DFT (r2SCAN) gives AgCu$_2$VO$_4$ (No. 15) a bulk modulus of 58 GPa.